Simulation summary

crystal & space group & theory & density [g/cm³] & energy above competing phases [meV/atom] \\
\hline
SnSiP2 & I-42d & HSE & 4.04 & 196 \\